r2SCAN+rVV10 gives the ligand transfer F* + Zn(C2H5)2 → C2H5* + ZnF(C2H5), which hands C2H5 to a top Zn atom (originally bonded to 4 F and 1 O) on fluorinated w-ZnO(10-10) (11.9 F/nm²) (lateral cell area of 1.34 nm²) (remark: other bonds change too; the surface is metastable, as it has a lower form) a zero-point energy correction to the reaction energy, from separated reactants to separated products of -0.02 eV.

r2SCAN+rVV10 gives one Rh atom on a free-standing pristine HfS2 monolayer with the octahedral 1T structure (saddle-point geometry for through-sheet diffusion) a distortion energy of the sheet of 2.61 eV.

r²SCAN predicts that a Hf atom (bonded to 6 O at 1.99 to 2.31 Å; 3.1 Å into the monoclinic HfO2(010) from the electrode's outer plane) in a stack of monoclinic HfO2(010) between W(110) electrodes (remark: one small model of the interface) has a Bader charge on Hf in the ground state of 2.59 e and a number of screening electrons drawn onto the core-hole atom in states within roughly 1 eV of the Fermi energy of 0.42.

PBE0-D3(BJ)/SMD//B3LYP-D4 gives aqueous Si–C hydrolysis by H2O in SiC or SiCO modeled as a Si(OH)3-C(SiH3)3 cluster (extra explicit H2O: 3, medium: pure water, mechanism: direct with no adduct) (remark: this method missed its lab check) a largest free energy barrier at 25 °C measured from the reactants or any preceding minimum of 117.8 kJ/mol and a log10 of the Eyring rate constant per bond (s⁻¹) in pure water at 25 °C of -7.8.

HSE predicts that v_N in alpha-gallium nitride (charge +2, spin 1/2, about C3v symmetry, nucleus: Ga with 3 N at 1.89 to 1.90 Å, with the most spin, mean of 3 alike) (remark: this charge is never the stable one) has a ⁶⁹Ga quadrupole coupling constant of 84.0 MHz, a quadrupole asymmetry parameter of 0.04, a Voronoi spin population of the atom of 0.164 electrons, a local s-channel spin population (PAW-sphere projection) of 0.005 electrons, a site-projected net spin of p character (PAW sphere) of 0.039 electrons and a N_d↑ − N_d↓ in the atom's PAW sphere of 0.007 electrons.

r2SCAN+rVV10//rev-vdW-DF2 predicts that the (103) facet of tetragonal titanium trialuminide (I4/mmm) (outer planes as cut: Al/Al/Al/Ti at depths of 0.0/0.6/1.1/1.7 Å, axes: 3.8 × 3.8 × 8.6 Å) (remark: not checked against measurements) has a specific surface energy (at mid-range chemical potentials) of 1.82 J/m².

r²SCAN gives Sc-Nb co-doped m-HfO2 (P21/c), 12.5 cat% Sc and 12.5 cat% Nb (zero external stress, random alloy modelled by one Hf24Sc4Nb4O64 SQS) (remark: not checked against measurements) a smallest pseudocubic lattice constant of 5.090 angstrom, an intermediate-length cell edge in the pseudocubic setting of 5.161 angstrom and a longest edge of the pseudocubic cell of 5.276 angstrom.

HISS predicts that a Si dangling bond (backed by two Si and one Ge) with added OH near the interface of HfO2/SiO2 on Si0.75Ge0.25(001) strained to Si (0.5 Å into the Si0.75Ge0.25 from interface 1, the upper (001) face of Si0.75Ge0.25 against SiO2) (remark: one site in one model; shallow levels aren't counted; a lower structure may be missing) has a lowest-energy charge state over the entire Si0.75Ge0.25 bandgap of 0.00 e.

a collision-limit estimate on PBE0-D3(BJ) gives the gas-phase reaction IrCl(PF3)2 → IrCl(PF3) + PF3 (remark: not checked against measurements; spin-orbit coupling is treated only roughly) a log10 of the upper-bound first-order rate constant (s⁻¹) in the high-pressure limit at 200 °C of -9.0, a log10 of the upper-bound first-order rate constant (s⁻¹) in the high-pressure limit at 300 °C of -3.9 and a log10 of the upper-bound first-order rate constant (s⁻¹) in the high-pressure limit at 400 °C of -0.4.

r²SCAN gives interstitial H (charge 0; as H on metal; nearest metals Zn at 1.6 Å, Zn at 1.7 Å, Ga at 2.6 Å, Zn at 2.7 Å and Zn at 2.9 Å) in amorphous ternary oxide containing gallium and zinc in a mole ratio of 1 to 2 (remark: not checked against measurements; a learned potential made the glass; the structure isn't a minimum in HSE06; this form is never the stable one in HSE06) a standard deviation of the full EPR spectrum due to In, Ga and H hyperfine splittings of 5.2 mT, a standard deviation of the full EPR spectrum due to In, Ga and H hyperfine splittings excluding the largest-contributing nucleus of 1.1 mT and a normalized participation ratio of the spin density (~160-atom cell) of 0.083.

RPBE on rescaled rev-vdW-DF2 geometries gives N out-diffusion at the Ru(0001) surface (1.7 N atoms/nm², from the lowest-energy site at a depth of 2.15–4.3 Å to the lowest-energy site within 2.15 Å below the surface) an overall energy barrier without zero-point correction of 1.51 eV.

rev-vdW-DF2 gives AlCpI adsorbed on Al/Ni-terminated NiAl(110) (remark: this method missed its lab check; some starts fell apart, so it may be short-lived) a formation energy relative to Al(s), CH4(g), HI(g) and H2(g) of 3.27 eV.